First-principles data

- tetragonal GaB<sub>4</sub>P<sub>4</sub>Sb (I-4), carbon substitutional on phosphorus, 1 out of 16: r²SCAN energy of substitution 2.39 eV
- hexagonal Na<sub>6</sub>WP<sub>4</sub> (P6<sub>3</sub>mc), sulfur substitutional on phosphorus (7-fold site), 1 out of 16: SevenNet-0 (machine-learned potential) energy of substitution -1.33 eV
- Ga2Al2As3Sb (P3m1), Si substituting for Al (site 2 of 2), 1 in 8: r²SCAN energy of substitution 1.98 eV
- Zr2TiVN4 (R3m), Ni substituting for V, 1 in 4: HSE06 (remark: doubtful: the cell isn't fully relaxed) energy of substitution 2.78 eV
- trigonal TiSn<sub>2</sub>S<sub>2</sub>Se<sub>4</sub> (P-3m1), zirconium substitutional on titanium, 1 out of 4: LDA (remark: doubtful: it includes the strain energy of another functional's geometry) energy of substitution -0.83 eV
- CdI2-type SnSe<sub>2</sub>, tellurium substitutional on selenium, 1 out of 18: vdW-DF (remark: doubtful: it includes the strain energy of another functional's geometry) energy of substitution 0.43 eV
- double perovskite Ba2MgUO6, H replacing O, 1 of 18 replaced: HSE06 (remark: doubtful: it includes the strain energy of another functional's geometry) energy of substitution 3.97 eV
- orthorhombic FeCoAl<sub>2</sub> (Pmma), tin substitutional on aluminum (next to 2 Co and 6 Fe), 1 out of 16: LDA (remark: doubtful: it includes the strain energy of another functional's geometry) energy of substitution 2.55 eV
- orthorhombic ScAuSnS<sub>2</sub>Se (Cmcm), lead substitutional on gold, 1 out of 6: vdW-DF3-opt1 (remark: doubtful: it includes the strain energy of another functional's geometry) energy of substitution 0.37 eV
- rhombohedral Zr<sub>2</sub>PdAl<sub>3</sub> (R-3m), niobium substitutional on zirconium, 1 out of 8: optPBE-vdW energy of substitution 0.51 eV
- orthorhombic RaBiO<sub>2</sub>I (Cmcm), tellurium substitutional on iodine, 1 out of 8: HSE06 energy of substitution 2.26 eV
- trigonal TiPdTe<sub>4</sub> (P-3m1), nickel substitutional on palladium, 1 out of 4: PET-OMat-S (machine-learned potential) (remark: doubtful: it includes the strain energy of another functional's geometry) energy of substitution 0.19 eV